{"compound": "single Si vacancy in the near-interface region of HfSiO4 on (001)-oriented Si", "system": "0.4 Å into the Si from interface 1, the upper (001) face of Si against HfSiO4, at a site bonded to 2 O + 2 Si", "method": "DFT (r2SCAN)", "remark": "one site in one model; a metastable level in HSE06; includes a wider rearrangement of the stack; not converged with the cell's size; the same calculation in HSE06 missed its lab check", "transition level above valence band of Si (-1/-2) [eV]": 0.64}
{"compound": "O vacancy with added 2 Cl near the interface of SiO2 on Si(001) (model 2)", "system": "0.8 Å into the Si from interface 1", "method": "TASK", "remark": "one site in one model; a metastable level in HSE06; the passivant doesn't stay bonded at the defect; the same calculation in HSE06 missed its lab check", "transition level above valence band of Si (-1/-2) [eV]": 0.60}
{"compound": "N-vacancy defect near the interface between Si3N4 and Si(111)", "system": "1.2 Å into the amorphous Si3N4 from interface 1, at a site bonded to 3 Si", "method": "DFT (r2SCAN)", "remark": "one site in one model; the defect moves or rebonds away from this site; the same calculation in HSE06 missed its lab check", "transition level above valence band of Si (+1/-1) [eV]": 0.61}